DFT results

We ran optB88-vdW on Ir1 Si1 Y2 (010) (Amm2) (6.2 Å thick film) (remark: doubtful: it includes the strain energy of another functional's geometry) and found that its surface energy is 1.62 J/m2.
We ran GGA-PBEsol on Al replacing Pt in Cu1 Pt1 Zr4 (P4/mmm) (1 of 4 replaced) and found that its substitution energy is 1.74 eV.
When Sb replacing Sn (site 1 of 2) in Gd1 Ru4 Sn6 (I-42m) (16.7% Sb doping) is calculated with HSE (remark: doubtful: the average over energy may be far from the value at the Fermi level itself, and can even change the other way), the density of states within about 0.4 eV of the Fermi level is 0.114 states/eV per atom.
We ran rev-vdW-DF2 on Cl1 Cr1 O1 (Pmmn) and found that its largest spin moment on one atom is 2.832 μB.
We ran GGA-PBEsol on In2 N5 Sc2 Y1 (I4/mmm) and found that its volume is 12.5 Å³/atom.
When InTe (Fm-3m) is calculated with rMS-RPBEl (remark: doubtful), the density of states within about 0.4 eV of the Fermi level is 0.497 states/eV per atom.
We ran r²SCAN on Mo1 P4 Ta2 W1 (11-20) (P-6m2) (4.9 Å thick film) and found that its density of states within about 0.2 eV of the Fermi level is 0.517 states/eV per atom.
When HfPt2S3Se3 (P3m1) is calculated with r2SCAN+D3(BJ), the lattice constant a is 3.641 Å and the lattice constant c is 16.45 Å.
We ran r²SCAN on Au3 Ge2 (100) (P-1) (19.5 Å thick film) and found that its surface energy is 0.56 J/m2.
When Fe substituting for In in chalcopyrite CuInS2 (I-42d) (1 in 8) is calculated with GGA-PBEsol, the substitution energy is 0.95 eV.
When neutral antisite Au on the Pt sublattice (site 2 of 2) in Au1 Pt4 Zn10 (C2/m) (45-atom simulation cell) is calculated with GGA-PBEsol, the density of states within about 0.4 eV of the Fermi level is 0.329 states/eV per atom.
We ran r2SCAN+rVV10 on Au2 Cu1 Ni3 Sn6 (10-10) (P-31m) (18.3 Å thick film) and found that its surface energy is 1.30 J/m2.